Calculated properties

crystal  symmetry  theory  result
RbLaO2  R-3m  HSE06  computed least direct gap 4.86 eV; computed band gap with spin-orbit coupling 4.76 eV
Cu3Ta7O19  P63/m  HSE06  computed least direct gap 2.65 eV; computed band gap with spin-orbit coupling 2.45 eV
TiSbO4  P-1  HSE06  computed least direct gap 2.52 eV; computed band gap with spin-orbit coupling 2.51 eV
Ag6(TeO6)(O2)  P-1  r2SCANh  computed least direct gap 1.35 eV; density 6.60 g/cm³; energy above competing phases 28 meV/atom